First-principles data

We ran HSE06 hybrid DFT on interstitially incorporated H close to where the HfO<sub>2</sub>/SiO<sub>2</sub> stack meets a strained Si<sub>0.75</sub>Ge<sub>0.25</sub>(001) layer pseudomorphic to Si (site in Si<sub>0.75</sub>Ge<sub>0.25</sub>, distance to interface 4 = 0.5 Å, lower (001) face next to SiO<sub>2</sub>, q = +1: bound to 1 Si, q = -1: bound to 1 Si) (remark: one site in one model; shallow levels aren't counted) and found that its stable charge state at the VBM of Si<sub>0.75</sub>Ge<sub>0.25</sub> is 1 e and its q (E<sub>F</sub> at Si<sub>0.75</sub>Ge<sub>0.25</sub> CBM) is -1 e.